ordered BSe0.5S0.5 (R3m) / HSE06+D3 / formation energy -0.3 eV/atom
MgHfN2 (Fd-3m), no spin / HSE06 / formation energy -1.5 eV/atom
Ta3Ru8Al5 (Pm-3m) / r2SCAN / formation energy -0.8 eV/atom
Pt4ZnSn7 (P-43m) / BEEF-vdW / formation energy -0.4 eV/atom
BaCu3 (R3m) / r2SCAN / formation energy 0.1 eV/atom
ThGeSe3 (P21/m) / r²SCAN+D4 / formation energy -1.2 eV/atom
MgSn2Se5 (P2/c) / r²SCAN+rVV10 / formation energy -0.7 eV/atom
V2Re (I4/mmm) / BEEF-vdW / formation energy -0.3 eV/atom
CdSn4Te (P-3m1) / PBEsol / formation energy 0.0 eV/atom
Sr2Ca2Be3(SO4)F12 (P1) / r²SCAN+rVV10 / formation energy -3.6 eV/atom
Ca4TiN4 (P-43n), no spin / r2SCAN / formation energy -1.3 eV/atom
Ca2Cu6P5 (I4/mmm) / r2SCAN / formation energy -0.5 eV/atom
lithium iodate (Pnma) / HSE06 / formation energy -0.8 eV/atom; vs experiment: LiIO3 (P63): formation enthalpy -120.31 kcal/mol, or -1.0434 eV/atom (298 K)
Mn2InTaO6 (R3) / r²SCANh / formation energy -2.4 eV/atom
Mg7W3Mo3(OH)2N12 (P3m1) / r²SCAN+rVV10 / formation energy -1.3 eV/atom
barium silicide (Fd-3m) / r²SCAN+rVV10 / formation energy 0.0 eV/atom; vs experiment: BaSi2 (Pnma): formation enthalpy -36.6 kcal/mol (298 K)
Ti5C4N (C2/m) / r2SCAN / formation energy -1.2 eV/atom
KCuPtS3 (P63/mcm) / r2SCAN / formation energy -0.7 eV/atom
Gd2IrO6 (P321) / r2SCAN / formation energy -2.4 eV/atom
CaCuVO4F (C2/c) / r2SCAN / formation energy -2.5 eV/atom
barium monoselenide (P63/mmc) / HSE06 / formation energy -2.2 eV/atom; vs experiment: BaSe (Fm-3m): formation enthalpy -89 kcal/mol (298.15 K)
Ni5Ga2Al (Cmmm) / r2SCAN / formation energy -0.4 eV/atom
GaB2N3 (Cmc21) / HSE06 / formation energy -0.8 eV/atom
α-bismuth tin oxide (Cc) / r2SCAN / formation energy -1.6 eV/atom